Si_2O≡Si dangling bond near the Si(001)/SiO2 interface, 1.2 Å into the Si from interface 1, total charge 0, reaction: Si-H + H′2 → Si-H′ + HH′
functional: r²SCAN + transition-state theory with a kT/h prefactor
remark: one path at one site in one model; the same calculation in HSE06 missed its lab check
order of magnitude, log10(k/s⁻¹), of the forward rate with zero-point vibrational energy correction at 125 °C: -13.6
order of magnitude, log10(k/s⁻¹), of the forward rate with zero-point vibrational energy correction at 400 °C: -2.6
log10 k_r (s⁻¹, ZPE-corrected, T = 125 °C): -4.7
log10 k_r (s⁻¹, ZPE-corrected, T = 400 °C): 2.7

near-interface Si dangling bond with two Si and one Ge back-bonds in the HfO2/SiO2/Si-strained Si0.75Ge0.25(001) stack, 0.4 Å into the Si0.75Ge0.25 from interface 1, the upper (001) face of Si0.75Ge0.25 against SiO2, total charge 0, reaction: Si-H → bare Si + H on a nearby anion
functional: HSE06 + transition-state theory with a kT/h prefactor
remark: one path at one site in one model; this method missed its lab check
order of magnitude, log10(k/s⁻¹), of the forward rate with zero-point vibrational energy correction at 125 °C: -19.3
order of magnitude, log10(k/s⁻¹), of the forward rate with zero-point vibrational energy correction at 400 °C: -5.9
log10 k_r (s⁻¹, ZPE-corrected, T = 125 °C): 9.6
log10 k_r (s⁻¹, ZPE-corrected, T = 400 °C): 11.2

dangling bond on a Si atom bound to one other Si and two O atoms in the vicinity of the SiO2 interface on (110) Si0.75Ge0.25 pseudomorphic to Si, 1.4 Å into the amorphous SiO2 from interface 1, total charge 0, reaction: Si-H → bare Si + H in a nearby bond
functional: RPBE + transition-state theory with a kT/h prefactor
remark: one path at one site in one model; the bonds that change differ from those named; a lower spin state wasn't relaxed; the same calculation in HSE06 missed its lab check
order of magnitude, log10(k/s⁻¹), of the forward rate with zero-point vibrational energy correction at 125 °C: -22.4
order of magnitude, log10(k/s⁻¹), of the forward rate with zero-point vibrational energy correction at 400 °C: -7.7
log10 k_r (s⁻¹, ZPE-corrected, T = 125 °C): 6.8
log10 k_r (s⁻¹, ZPE-corrected, T = 400 °C): 9.5

an O dangling bond (backed by one Si) near the interface of SiO2 on the polar faces of 4H-SiC, 3.3 Å into the amorphous SiO2 from interface 1, the Si face, (0001), of 4H-SiC against SiO2, total charge 0, reaction: O-H → bare O + H in a nearby bond
functional: HSE06 + transition-state theory with a kT/h prefactor
remark: one path at one site in one model; the bonds that change differ from those named; not checked against measurements
order of magnitude, log10(k/s⁻¹), of the forward rate with zero-point vibrational energy correction at 125 °C: -20.7
order of magnitude, log10(k/s⁻¹), of the forward rate with zero-point vibrational energy correction at 400 °C: -6.7
log10 k_r (s⁻¹, ZPE-corrected, T = 125 °C): 2.9
log10 k_r (s⁻¹, ZPE-corrected, T = 400 °C): 7.2

oxygen vacancy near the a-HfO2/a-InGa3Zn2O8 interface, 2.6 Å into the amorphous InGa3Zn2O8 from interface 2, total charge +1, reaction: H in the O vacancy → the vacancy + H on a nearby anion
functional: r²SCAN + transition-state theory with a kT/h prefactor
remark: one path at one site in one model; not checked against measurements
order of magnitude, log10(k/s⁻¹), of the forward rate with zero-point vibrational energy correction at 125 °C: -5.3
order of magnitude, log10(k/s⁻¹), of the forward rate with zero-point vibrational energy correction at 400 °C: 2.4

a regular Zn-O bond near the interface of amorphous SiO2 on amorphous InGaZnO4, 0.6 Å into the amorphous SiO2 from interface 1, total charge 0, reaction: among the atoms of Zn-O + NH3, a step that breaks In-O, In-O, Zn-O, Zn-O, Zn-O, Si-N and N-H and forms In-O, Zn-N, Zn-O, Zn-N and O-H
functional: HSE06 + transition-state theory with a kT/h prefactor
remark: one path at one site in one model; a more direct path may be much lower; may include a change elsewhere in the stack; not checked against measurements
order of magnitude, log10(k/s⁻¹), of the forward rate with zero-point vibrational energy correction at 125 °C: -39.5
order of magnitude, log10(k/s⁻¹), of the forward rate with zero-point vibrational energy correction at 400 °C: -17.9
log10 k_r (s⁻¹, ZPE-corrected, T = 125 °C): -9.1
log10 k_r (s⁻¹, ZPE-corrected, T = 400 °C): 0.1

a Si dangling bond (backed by two Si and one O) near the interface of HfO2/SiO2 on Si(001), 0.6 Å into the Si from interface 1, the upper (001) face of Si against SiO2, total charge 0, reaction: Si-H + H2O → Si-OH + H2
functional: r²SCAN + transition-state theory with a kT/h prefactor
remark: one path at one site in one model; not checked against measurements
order of magnitude, log10(k/s⁻¹), of the forward rate with zero-point vibrational energy correction at 125 °C: -28.4
order of magnitude, log10(k/s⁻¹), of the forward rate with zero-point vibrational energy correction at 400 °C: -11.3

Ge3≡Ge• dangling bond near the GeO2/Ge(001) interface, 1.5 Å into the Ge from interface 2, total charge +1, reaction: Ge-H + H in a bond of the channel → bare Ge + H2
functional: HSE06 + transition-state theory with a kT/h prefactor
remark: one path at one site in one model; an end point may not be fully relaxed; more than one step, with one saddle converged; not checked against measurements
order of magnitude, log10(k/s⁻¹), of the forward rate with zero-point vibrational energy correction at 125 °C: 4.4
order of magnitude, log10(k/s⁻¹), of the forward rate with zero-point vibrational energy correction at 400 °C: 8.1